Simulation summary

Within SevenNet-l3i5 (machine-learned potential), Fe4Ni [I4/m] is found to have an enthalpy of formation of -0.03 eV/atom.